Calculated properties

r2SCAN with a full core hole predicts that an O atom (neighbours Ga at 1.85 Å (which has 4 O), Zn at 1.99 Å (4 O), Zn at 2.00 Å (4 O), In at 2.44 Å (5 O); 1.94 Å from the defect) at an O vacancy (charge +2; the missing O was bonded to 1 In and 2 Zn; nearest metals Zn at 2.0 Å, In at 2.2 Å, Zn at 2.4 Å, Ga at 2.7 Å and Ga at 2.7 Å) in amorphous InGaZnO4 (remark: such values missed their lab check; a learned potential made the glass) has a shift of the onset of the O K-edge absorption (relative to the same atom without the defect) of -0.15 eV and a shift of the centroid of the O K-edge absorption (relative to the same atom without the defect) of 0.04 eV.
PBEsol on HSE06 geometries gives a defect pair of niobium on the zirconium site and fluorine on the oxygen site in monoclinic ZrO<sub>2</sub> (q = +1, S = 1/2, 3-fold coordinated O site with a mean Zr–O distance of 2.09 Å, approximate C1 symmetry) a net spin on all the F atoms of 0.04 electrons, a net spin on all the Nb atoms of 0.70 electrons, a net spin on all the O atoms of 0.18 electrons and a net spin on all the Zr atoms of 0.08 electrons.
r2SCAN+rVV10 predicts that a 6-atom nickel cluster adsorbed on the α-cristobalite SiO<sub>2</sub>(101) surface bearing 2.4 trimethylsiloxy and 2.4 OH groups per nm² (unreacted on the surface) (remark: this method missed its lab check; may include a change of the surface itself; an atom lies within the surface; rests on an intact structure that is metastable against reacting with the surface; the flat form may be barely stable, or a saddle; the flat form isn't level) has an energy of the heaped or upright form less the flat-lying form of -1.20 eV.
HSE06-D3(BJ)//r2SCAN+rVV10 predicts that the reaction OH* + MeOH → OMe* + H2O (surface group's replacement) on hydroxylated monoclinic-phase HfO<sub>2</sub>(-111) at 2.3 terminal plus 2.3 bridging OH per nm² (A<sub>cell</sub> = 1.31 nm²) (remark: not checked against measurements; the barrier may be largely the molecule's release from another site) has an activation barrier (from the adsorbed state) of 0.43 eV, a transition-state energy (relative to the separated reactants) of -0.97 eV, a reverse barrier (from the adsorbed products) of 0.05 eV and an overall barrier (largest rise from any state to a later one, desorption included) of 1.41 eV.
rev-vdW-DF2 gives the reaction CHC(O)CC(O)O* → CHC(O)CCO* + O* on Ir(100) (remark: this method missed its lab check) an activation barrier from the adsorbed reactant of 0.61 eV.
rev-vdW-DF2//r2SCAN+rVV10 predicts that the etch step *RuI + *I → RuI2(g) (the Ru is an adatom, and takes I from the terrace) on (0001) surface of ruthenium carrying 4.0 I per nm² on the terrace (1.01 nm² slab cell) (remark: not checked against measurements; its electronic state is in doubt; the open-shell product is less sure) has a reaction energy (to the separated products) of 5.73 eV and a desorption energy of the gaseous product of 5.57 eV.
harmonic transition-state theory on RPBE//rev-vdW-DF2 predicts that the reaction RuCp2* → Ru(Cp)* + (Cp)* on Al-terminated RuAl(100) precovered with 22.3 Ru per nm² (slab cell with a surface area of 1.61 nm²) (remark: an adsorbate's ring lies on the surface, and has nearly left its metal; it may split as it lands; the program warned about an electronic state; the search may have missed a lower arrangement of the layer; may be too fast, as any rise to the separated fragments isn't counted) has a log10 of the forward rate constant in s⁻¹ (200 °C) of 12.1, a log10 of the forward rate constant in s⁻¹ (300 °C) of 12.2 and a log10 of the forward rate constant in s⁻¹ (400 °C) of 12.3.
PBEsol on r2SCAN+rVV10 geometries predicts that a t-ZrO<sub>2</sub> (101) slab in vacuum (P42/nmc, 6 cation layers) (Miller-indexed on a 3.6 × 3.6 × 5.2 Å cell, no adsorbates, 1 La and 1 F on Zr and O sites respectively per 45 Å² cell in the outermost cation layer) (remark: the same calculation in r2SCAN+rVV10 missed its lab check) has a segregation energy from the film's middle (negative if favorable) of -1.945 eV per La.
r2SCAN on HSE06 geometries predicts that a defect pair of the lithium interstitial and platinum on a lattice site in Si (charge 0, spin 1/2, about C1 symmetry, nucleus: Si with 1 Pt at 2.35 Å, 3 Si at 2.35 to 2.39 Å and 1 Li at 2.66 Å, 2.35 Å from the atom with the most spin) (remark: the ground state is unsure) has a net spin on the atom (in its Voronoi cell) of 0.134 electrons.
HSE06 predicts that Ga on Al's site next to Zr on Al's site in wurtzite AlN (P63mc) (charge 0, spin 1/2, about Cs symmetry, nucleus: Al with 4 N at 1.87 to 1.93 Å, 2.93 Å from the atom with the most spin, mean of 2 alike) has a quadrupole coupling eQVzz/h of ²⁷Al of -4.15 MHz, a field-gradient asymmetry η of 0.54, a net spin on the atom (in its Voronoi cell) of 0.022 electrons, a net p spin on the atom (in its PAW sphere) of 0.001 electrons and a net d spin on the atom (in its PAW sphere) of 0.003 electrons.
PBEsol on HSE06 geometries predicts that a defect pair of the lithium interstitial and carbon on the oxygen site in monoclinic Ga<sub>2</sub>O<sub>3</sub> (charge 0, spin 1/2, on the O site with 4 Ga at a mean 2.01 Å, about C1 symmetry, nucleus: Ga with 5 O at 1.95 to 2.17 Å and 1 C at 2.05 Å, 2.05 Å from the atom with the most spin) (remark: this charge is never the stable one) has a quadrupole coupling eQVzz/h of ⁶⁹Ga of -33.5 MHz and a net spin on the atom (in its Voronoi cell) of 0.020 electrons.
r2SCAN with HSE06 band edges predicts that potassium on the lead site in macedonite (PbTiO<sub>3</sub>) (optimal growth conditions for doping, K at -2.38 eV and Pb at -1.39 eV on a chemical-potential scale where the pure elements are 0) (remark: not checked against measurements) has a formation energy with Fermi level at valence band top (charge -1) of 1.11 eV and a formation energy with Fermi level in mid gap of -0.42 eV.
r2SCAN on HSE06 geometries predicts that Zr on La's site next to interstitial O in hexagonal La2O3 (P-3m1) (charge +2, spin 1/2, about C1 symmetry, nucleus: O with 4 La at 2.37 to 2.40 Å, 2.76 Å from the atom with the most spin) has a quadrupole coupling eQVzz/h of ¹⁷O of -0.55 MHz and a net spin on the atom (in its Voronoi cell) of 0.046 electrons.
PBEsol on HSE06 geometries gives a defect pair of boron on the silicon site and aluminum on the silicon site in β-Si<sub>3</sub>N<sub>4</sub> (charge state -1, total spin 1/2, point group approx. Cs) a net spin on all the Al atoms of 0.00 electrons, a net spin on all the B atoms of -0.01 electrons, a net spin on all the N atoms of 0.99 electrons and a net spin on all the Si atoms of 0.02 electrons.
PBEsol on r2SCAN geometries gives an Mg atom inserted into amorphous Na<sub>2</sub>Si<sub>2</sub>O<sub>5</sub> (q = +2, mean over supercells) (remark: not checked against measurements; a learned potential made the glass; a lower path may be missing) a barrier to migrate 10 Å from its lowest site of 2.68 eV.
r2SCAN + T-matrix and Boltzmann transport gives Pt on Ga's site in wurtzite GaN (P63mc) (charge -1, 2 unpaired electrons, no free-carrier scattering, 1e20 defects/cm³) (remark: this method missed its lab check on dopants that give free carriers; the defect's scattering is probably a little low; leaves out scattering by the defect's spin or reorientation) a mean phonon-defect scattering rate from the force-constant change alone (1 THz) of 2.1 ns⁻¹, a mean phonon-defect scattering rate from the force-constant change alone (1.5 THz) of 25 ns⁻¹, a mean phonon-defect scattering rate from the force-constant change alone (2 THz) of 350 ns⁻¹, a mean phonon-defect scattering rate from the force-constant change alone (3 THz) of 59 ns⁻¹, a mean phonon-defect scattering rate from the force-constant change alone (4 THz) of 79 ns⁻¹ and a mean phonon-defect scattering rate from the force-constant change alone (6 THz) of 67 ns⁻¹.
PBE0-D3(BJ)//ωB97X-D3(BJ) gives the gas-phase abstraction Cu(iPr-amd) + O → Cu(CH3CH(CH3)NC(CH3)NC(CH3)CH3) + OH (iPr-amd: N,N'-diisopropylacetamidinate) (remark: the same calculation in ωB97M-V missed its lab check on transition metals' reaction enthalpies) a reaction enthalpy at 298 K of -106.3 kJ/mol.
RPBE ΔSCF on r2SCAN+rVV10 geometries gives a Si atom (bonded to 3 H and Si) of intact adsorbed Si2H6 on TaN(100) (cubic, clean, distorted) (θ = 0.65 nm⁻²) (remark: its lab check passed, but had no case like this; the thin slab distorts; the surface is metastable, as it has a lower form; the slab is probably too thin, so it may be 0.4 eV off; at best metastable, as a reacted form is lower) a core-level Si 2p3/2 binding energy (from the Fermi level, calibrated to one measured line) of 100.66 eV.
rev-vdW-DF2 predicts that the band of the antisymmetric C-H stretch of CH3 bonded to three Mo (the higher in wavenumber of 2 such; one mode per cell) at the reacting site before the step Me* + H* → CH4 (earlier: CH4 dissociates at a bond to H) on bare Mo(110) (1.1 nm² cell) (remark: not checked against measurements) has an infrared intensity (per cell, field normal to the surface) of 0.2 km/mol.
rev-vdW-DF2 on r2SCAN+rVV10 geometries gives C (one atom) on suspended Stone-Wales-defective graphene (remark: r2SCAN+rVV10 missed the one such barrier measured; bonds of the sheet break open; a trap on the path costs more to leave; only between two bound sites, not for getting free; leaving the opening costs more; changing places with one of the sheet's atoms may be far easier; partly strain, at r2SCAN+rVV10's lattice constant) a barrier to pass through the sheet from where it lands of 0.37 eV.
PBEsol predicts that Zn diffusion along the coincidence interface between Cu (111) and the O-terminated (0001) face of α-quartz SiO<sub>2</sub> (4:1 surface unit cells, twist angle 0°, in-plane strain in SiO<sub>2</sub> of 2.8% and 2.8%) (remark: the same calculation in r2SCAN missed its lab check; an idealized interface; may depend on the cell's width) has a migration barrier of the Zn interstitial or interstitialcy (along [-101]) of 0.63 eV and a migration barrier of the Zn interstitial or interstitialcy (along [1-21]) of 0.63 eV.
HSE06 ΔSCF on r2SCAN geometries gives an O atom (neighbours Ga at 1.83 Å (which has 4 O), Ga at 1.89 Å (4 O), In at 2.18 Å (4 O); 3.29 Å from the defect) at interstitial H (charge -1; as H on metal; nearest metals In at 1.8 Å, Ga at 2.5 Å, Ga at 2.7 Å, Ga at 2.9 Å and Ga at 3.0 Å) in amorphous indium gallium oxide with an atomic In:Ga ratio of 1:5 (remark: not checked against measurements; a learned potential made the glass; usually not the lowest form at this charge; without the cell's charged background, about 0.2 eV higher per unit of positive charge) a core-level O 1s binding-energy shift (relative to its element's mean in the defect-free film) of -0.22 eV.
HSE06 on r2SCAN geometries gives hexagonal AlN (P63mc) with C substituting for 2.78% of the Al atoms (1.3×10²¹ cm⁻³) (supercell with periodic neutral dopants, lattice constants from r2SCAN for the undoped host, m site, no spin-orbit) (remark: not checked against measurements) a shift of the valence band edge on doping (aligned at the host's cores) of 0.026 eV, a spectral weight kept by the valence band edge of 84 %, a share of the valence band edge on C of 0.1 % and a spin splitting of the valence band edge (minority minus majority) of 0.004 eV.
HISS predicts that a silicon-on-carbon antisite in 3C-SiC (F-43m) (total magnetization (μB): 1 for q = +1, 0 for q = 0) (remark: such values missed their lab check) has a vertical emission energy if radiative (electron capture at charge +1) of 1.80 eV, a vertical photoionization energy (electron release from charge 0) of 2.65 eV, a vertical emission energy if radiative (hole capture at charge 0) of 0.10 eV and a vertical photoionization energy (hole release from charge +1) of 0.95 eV.
r2SCAN+rVV10//rev-vdW-DF2 predicts that the reaction Ti(C6H6)2* → Ti(cyclo[CCHCHCHCHCH])(C6H6)* + H* on N/Ti-terminated TiN(100) (remark: the same calculation in rev-vdW-DF2 missed its lab check; the barrier may be too low, as DFT didn't follow the whole path) has an activation barrier from the adsorbed reactant of 0.95 eV and an energy of the transition state relative to the gas-phase reactant of -0.20 eV.
rev-vdW-DF2 predicts that an ordered monolayer of the carboxylic acid C13H10O2 (R-COOH → RCOO* + ½ H2, R = biphenyl-4-yl) on bare Al(111) surface (4.84 molecules/nm², 2 per cell) (remark: not checked against measurements; a thicker slab binds a little more weakly) has a reaction energy per molecule (from the uncoated surface and the gas, negative if favourable) of -2.48 eV and a reaction energy per area (from the uncoated surface and the gas, negative if favourable) of -12.0 eV/nm².
DD-PBE0 predicts that one H₂O added to a-Ga-Zn-O (Ga:Zn = 1:2), either as a molecule or as 2 OH (at a site beside a void where it rests at charge 0 as two hydroxyls, with O bonded to Ga at 1.92 Å, Zn at 2.00 Å, Zn at 2.19 Å, and O bonded to Ga at 1.86 Å, Zn at 1.95 Å) (remark: a learned potential made the glass; not checked against measurements, and a related check on crystals missed; one site in one model) has an energy as two hydroxyls less that as the whole molecule of -0.24 eV.
r2SCAN with HSE06 band edges gives iodine on the arsenic site in CuAu-ordered GaAlAs<sub>2</sub> (atomically ordered alloy) a transition level above valence band (+2/0) of 1.40 eV and a transition level below conduction band (+2/0) of 0.45 eV.
rev-vdW-DF2//r2SCAN+rVV10 gives a rearranged form of hydroxylated tetragonal SrTiO3(001), SrO-ended, with OH that bridge two Sr and lattice OH, after replacing 6.6 OH per nm² by F (1.21 nm² cell) a shift of the vacuum level from the unmodified surface (against the potential deep in the slab) of 1.49 eV.
r2SCAN predicts that an O atom (bonded to 1 In, 1 Ga and 2 Zn; 3.38 Å from the defect) at an O vacancy holding one H (charge -1; as H on metal; the missing O was bonded to 4 Zn; nearest metals Zn at 1.8 Å, Zn at 1.9 Å, Zn at 2.1 Å, Zn at 2.1 Å and Ga at 3.5 Å) in amorphous InGaZnO_x (In/Ga/Zn molar ratio 5/1/6) (remark: not checked against measurements; a learned potential made the glass; it may ionize in a larger cell; metals trap two of the electrons, and in HSE06 such forms are almost never as stable as charge +1; without the cell's charged background, about 0.2 eV higher per unit of positive charge; with the core hole its sign may differ) has an initial-state O 1s binding-energy shift (relative to its element's mean in the defect-free film) of -0.19 eV and an initial-state O 1s binding-energy shift (relative to the same atom without the defect) of -0.06 eV.
r2SCAN ΔSCF gives S on Ge's site next to Sn on Ge's site in diamond-cubic Ge (Fd-3m) (at the measured lattice, charge +2, atom: Ge with 3 Ge at 2.45 to 2.46 Å and 1 S at 2.50 Å, 2.5 Å from the defect) (remark: such values missed their lab check; one k-point can split like atoms by about 0.3 eV; less sure, as charge may have moved towards the hole) a core-level Ge 2p binding-energy shift (relative to the perfect crystal) of 0.96 eV and a final-state (screening) part of the Ge 2p shift (relative to the perfect crystal) of -0.08 eV.
HSE06 ΔSCF on r2SCAN+rVV10 geometries gives a surface Ti atom (bonded to 6 O; 1.4 Å below the adsorbate-free surface's top heavy atom; one of 2 alike) beside intact adsorbed HfF4 on hydroxylated anatase TiO2(001), with 4.7 terminal OH per nm² (coverage 0.78 per nm²) (remark: its lab check passed, but had no case like this; the real surface's full reconstruction is left out; its calibration, in a metal, may not carry over; less sure for a transition metal in a compound) a core-level Ti 2p3/2 binding energy (from the vacuum level of the adsorbate-free surface, calibrated to one measured line) of 463.70 eV.